We ran r2SCAN+rVV10 on Pt3Te22 (Cm, #8) and found that its E_form is -0.06 eV/atom.